Computed values

Crystal & Space group & System & Theory & Remark & Result \\
\hline
TiNbAl2 & P4/mmm & - & r²SCAN & - & density of states within about 0.2 eV of the Fermi level 0.559 states/eV per atom; mean Fermi velocity 5.032 10⁵ m/s; Drude plasma energy (mean over directions) 5.234 eV; Drude plasma energy (in the basal plane) 5.072 eV; Drude plasma energy (along c) 5.545 eV; resistivity times mean free path, ρλ (mean over directions) 10.59 10⁻¹⁶ Ω m² \\
LuScSi$_{2}$O$_{7}$ & C2 & - & LDA & - & calculated smallest direct gap 4.654 eV \\
Ta$_{3}$Rh & Fm$\bar{3}$m & - & rSCAN & - & density of states within about 0.2 eV of the Fermi level 0.469 states/eV per atom; mean Fermi velocity 3.545 10⁵ m/s \\
LaCu & R$\bar{3}$m & in the unit cell of SrCu & HSE06 & doubtful & mean Fermi velocity 2.886 10⁵ m/s \\
beta-Nb$_{2}$C & P$\bar{3}$1m & - & r²SCAN & - & density of states within about 0.4 eV of the Fermi level 0.451 states/eV per atom; highest zone-centre vibration of the computed cell 641.0 cm⁻¹ \\
Sb$_{2}$Ga$_{2}$Al$_{3}$As$_{7}$ & R3m & - & r²SCAN & - & volume 25.8 Å³/atom \\
HfPdAgAl & F$\bar{4}$3m & under 5 GPa pressure & r2SCAN+SOC & - & volume 16.4 Å³/atom \\
Pt$_{3}$SSe$_{2}$Te$_{3}$ & P3m1 & - & r2SCAN+D3(BJ) & without LO-TO splitting & highest zone-center phonon 281 cm-1 \\
SO$_{3}$ & P2$_{1}$/c & +0.75% isotropic strain within the (001) plane & r2SCAN+D3(BJ) & - & longest distance from O to its first shell of neighbours 1.631 Å; strain normal to the (001) plane -0.487 % \\
TiCu5 & Cmmm & - & r2SCAN+rVV10 & - & density of states within about 0.2 eV of the Fermi level 0.693 states/eV per atom \\
NbZrTi$_{2}$N$_{4}$ & Pmm2 & - & SevenNet-l3i5 (machine-learned potential) & - & lowest optical phonon at the zone centre (negative if imaginary) 143.5 cm⁻¹ \\
SrPbSSe & R3m & - & mTASK & - & electron effective mass 0.33 m_e \\